According to LAK on r²SCAN geometries, an O atom (bonded to 3 In and 1 Zn; 3.26 Å from the defect) at an O vacancy holding two H (charge +2; as one H on metal and a hydroxyl; the missing O was bonded to 4 In and 1 Zn; nearest metals Zn at 2.0 Å, In at 2.3 Å, In at 2.6 Å, In at 2.7 Å and In at 2.8 Å) in amorphous In-Zn oxide (In:Zn = 5:1) (remark: such values missed their lab check; a learned potential made the glass; the sign means little, as η is near 1) has a quadrupole coupling C_Q of ¹⁷O of -1.52 MHz. At the DFT-HSE06 level, the hydrogen interstitial in InP shows a highest stable charge of 1 e and a lowest stable charge of -1 e. At the RPBE level, Ta at the Mo(110)/TiN(111) coincidence interface with Ti-terminated TiN (solute coverage 1 atom per 0.98 nm², 14:13 coincidence cell, 0.8° rotation, TiN strained 0.2% and -2.7%) (remark: the same calculation in r2SCAN missed its lab check; an idealized interface, with no sites tried inside the TiN) shows a Rice-Wang change in the work of separation per solute atom (negative if embrittling) (solute on the TiN fracture surface) of 2.40 eV. At the rev-vdW-DF2 on r²SCAN+rVV10 geometries level, the reaction Si-Si + H2O → Si-OH + H-Si of one molecule with one Si-Si bond in silicon-rich a-SiN:H ([H] = 13 at.%, cell composition Si$_{52}$N$_{56}$H$_{16}$) (at one 2.37 Å bond picked for a low product, with the attacked Si bonded to 3 N and 1 Si, and the leaving Si to 3 N and 1 Si at angles of 98°, 98° and 117° to the bond) (remark: the same calculation in r2SCAN+rVV10 missed its lab check on reaction energies; the glass is a bond-switching model) shows a reaction energy (from the free gas and the empty glass, negative if favourable) of -2.77 eV. At the optB88-vdW//rev-vdW-DF2 level, CH$_3$CCHCCH$_3$* dissociation into CH$_3$CCH* and CH$_3$C* on the Al/Ni-terminated NiAl(110) surface (remark: not checked against measurements) shows a reaction energy (each species adsorbed separately) of -0.21 eV. At the PBEsol on HSE06 geometries level, the titanium interstitial in GaN (charge +3, spin 1/2, about Cs symmetry, nucleus: Ga with 4 N at 1.94 to 2.00 Å, 3.64 Å from the atom with the most spin, mean of 2 alike) (remark: the isotropic part lacks core polarization) shows an isotropic ⁶⁹Ga hyperfine coupling a of 21.3 MHz and an axial ⁶⁹Ga hyperfine coupling b (A∥ = a + 2b) of 1.06 MHz. At the PBE0-D3(BJ)//ωB97X-D3(BJ) level, GeCl$_2$(PH$_3$)(g) dissociating to GeCl$_2$(g) and PH$_3$(g) (remark: not checked against measurements) shows a bond dissociation energy at 0 K of 0.48 eV. At the r²SCAN on HSE06 geometries level, C on N's site in beta-Si3N4 (P63/m) (charge 0, spin 1/2, on the N site with 3 Si at a mean 1.73 Å, about C3h symmetry, nucleus: Si with 4 N at 1.73 to 1.74 Å, 3.38 Å from the atom with the most spin, mean of 6 alike) (remark: the isotropic part lacks core polarization) shows an isotropic ²⁹Si hyperfine coupling a of 1.62 MHz and an axial ²⁹Si hyperfine coupling b (A∥ = a + 2b) of -0.55 MHz. According to DFT-HSE06, a tin-on-hafnium substitution in monoclinic HfO$_2$ (P2$_1$/c) (spin magnetic moments of 1 and 0 μB in charge states -1 and -2, respectively) (remark: one charge is never the lowest (negative U); such values missed their lab check) has a relaxation energy (charge -1, from the geometry of charge -2) of 1.18 eV, a Huang Rhys factor (charge -1, from the geometry of charge -2) of 23, an effective phonon energy (charge -1, along the -1/-2 configuration coordinate) of 45 meV, a relaxation energy (charge -2, from the geometry of charge -1) of 1.11 eV, a Huang Rhys factor (charge -2, from the geometry of charge -1) of 23 and an effective phonon energy (charge -2, along the -1/-2 configuration coordinate) of 42 meV. At the r²SCAN ΔSCF on r²SCAN+rVV10 geometries level, a surface Mg atom (bonded to 5 O; 2.2 Å below the adsorbate-free surface's top heavy atom) beside intact adsorbed SiCl4 on clean (100) surface of MgO (surface coverage 0.71 nm⁻²) (remark: its lab check passed, but had no case like this; its calibration, in a metal, may not carry over; a bond of the surface opens) shows a core-level Mg 2p3/2 binding energy (from the vacuum level of the adsorbate-free surface, calibrated to one measured line) of 53.63 eV. According to r²SCAN+rVV10 on rescaled r²SCAN geometries, O trapped at a vacancy of Si in IrSi (Pnma) (O coordinated by 2 Si and 1 Ir) (remark: not checked against measurements) has a binding energy of interstitial O to the vacancy (positive if they attract, without zero-point energy) of 1.27 eV and a binding energy of interstitial O to the vacancy (positive if they attract, with zero-point energy from r2SCAN) of 1.29 eV. According to HSE06-D3(BJ) on r²SCAN+rVV10 geometries, a 5-layer stack of MoS2 in AbA CaC AbA CaC AbA stacking (sites lettered from the bottom, anions in capitals) (remark: not checked against measurements) has an electrostatic potential step (vacuum above minus below) of 0.0 mV and an out-of-plane 2D polarization (positive upward) of 0.000 pC/m. According to DFT (LDA), HfO$_2$ (polar orthorhombic Pca2₁) doped with Eu on 12.5% of the cation sublattice and charge-balanced by vacancies on 3.12% of O sites (fully relaxed, single Hf$_{28}$Eu$_4$O$_{62}$ SQS) (remark: not checked against measurements) has a lattice constant a of 5.201 Å, a lattice constant b of 5.027 Å and a lattice constant c of 5.075 Å. According to DFT-r2SCAN, a molybdenum-on-zirconium substitution in monoclinic ZrO$_2$ (spin magnetic moments of 2 and 3 μB in charge states 0 and -1, respectively) (remark: the host also self-traps holes; from an extrapolated curve; such barriers missed their lab check, and real ones can be far lower) has a classical capture barrier from the configuration-coordinate curves (hole capture at charge -1) of 1.32 eV and a Marcus capture barrier (hole capture at charge -1) of 0.91 eV. At the ωB97X-D3(BJ) level, gaseous IrO2⁺ (singlet, cation of: iridium dioxide) shows a Hirshfeld charge on the Ir atom of 1.13 e and a Hirshfeld charge on each O atom of -0.07 e. According to DD-RSH-CAM, a phosphorus-on-oxygen substitution in wurtzite BeO (P6$_3$mc) (remark: an unsure finite-size correction; the host's gap may be too wide; this method missed its lab check) has a transition level above valence band (+5/+3) of 3.90 eV and a transition level below conduction band (+5/+3) of 7.77 eV. According to LC-ωPBE-D3(BJ)/SMD//B3LYP-D4 with no outer waters, the aqueous conversion of [Ga(C3H10N2)(H2O)4]³⁺ (octahedral, singlet, ligand bound by 2 amine N) to [Ga(C3H11N2)(OH)(H2O)4]³⁺ (octahedral, singlet, ligand bound by 1 amine N, protonated at amine N) (balanced by liquid water; ligand, in any protonation state: 1,3-diaminopropane) (remark: not checked against measurements) has a standard Gibbs energy change at 25 °C of 12.5 kJ/mol. According to ωB97X-D3(BJ), gaseous IrF2(OH)⁻ (doublet, anion of: difluoro(hydroxo)iridium) has a highest Hirshfeld spin population on one F atom of 0.07 and a Hirshfeld spin population on the hydroxo ligand of -0.01. At the LAK ΔSCF on r²SCAN geometries level, a Ga atom (neighbours O at 1.77, 1.82 and 1.83 Å; H at 1.67 Å; nearest metal Zn at 2.86 Å; 1.67 Å from the defect) at an O vacancy holding one H (charge -1; as H on metal; the missing O was bonded to 1 In, 1 Ga and 2 Zn; nearest metals Zn at 1.9 Å, Ga at 1.9 Å, In at 2.2 Å, Zn at 2.3 Å and Zn at 3.4 Å) in amorphous InGaZnO_x (In/Ga/Zn molar ratio 5/1/6) (remark: not checked against measurements; a learned potential made the glass; it may ionize in a larger cell; metals trap two of the electrons, and in HSE06 such forms are almost never as stable as charge +1; without the cell's charged background, about 0.2 eV higher per unit of positive charge) shows a core-level Ga 2p binding-energy shift (relative to its element's mean in the defect-free film) of -0.18 eV. According to r²SCAN+rVV10, the etch step (*O)4Si + HF(g) + NH3(g) → (*O)3SiF + *OH + NH3(g) (HF breaking the Si-O back bond, with NH3 as the proton's relay) on bare α-quartz SiO2(0001), closed by siloxane bridges (periodic slab with a lateral area of 1.44 nm²) (remark: the saddle covers only part of the step) has a Si-F distance at the transition state (a bond that the reaction forms) of 2.11 Å, a N-H distance at the transition state (a bond that the reaction forms) of 1.29 Å, a O-H distance at the transition state (a bond that the reaction forms) of 2.42 Å, a F-H distance at the transition state (a bond that the reaction breaks) of 1.14 Å, a N-H distance at the transition state (a bond that the reaction breaks) of 1.02 Å and a Si-O distance at the transition state (a bond that the reaction breaks) of 1.63 Å. At the DFT-PBEsol level, a kink in the close-packed steps (A and B in turn) on the (0001) surface of Ru (P6$_3$/mmc) (non-reconstructed (-1 4 -3 25) vicinal slab, 9.4 Å kink separation, 8.3 Å terrace width, mean value for step types A and B) shows a lowering of the kink energy by relaxation of 19 meV and a number of missing neighbours per kink (within 3.15 Å, beyond the straight step's) of 1. At the r²SCAN+rVV10 on rev-vdW-DF2 geometries level, an ordered monolayer of the alcohol C18H38O (R-OH → RO* + ½ H2, R = octadecyl) on bare Mo(110) substrate (coverage 3.58 molecules nm⁻², 1 per surface cell) (remark: not checked against measurements) shows a reaction energy per molecule (from the uncoated surface and the gas, negative if favourable) of -3.32 eV and a work function of the uncoated surface of 4.76 eV. At the r²SCAN-D4//ωB97X-D3(BJ) level, gaseous c-C2H4O (name: ethylene oxide) (remark: not checked against measurements; the ion is at best metastable) shows an adiabatic electron affinity (the anion is rearranged) of -0.47 eV and an anion vertical detachment energy (the anion is rearranged) of 1.61 eV. According to ωB97M-V/SMD//B3LYP-D4, the first intermediate in the aqueous oxidation of the Ge-Si bond of Ge(SiH3)F2-SiH3 (a cluster model of SiGe) by peracetic acid (3 further explicit waters, etchant at 1 mol/L, multistep oxidation; at this point: with the bond whole) has a Ge-Si Wiberg bond order (bond to the leaving group) of 0.34, an intrinsic atomic orbital charge on the central Ge of 0.62 e and an intrinsic atomic orbital charge on the leaving Si of 0.85 e.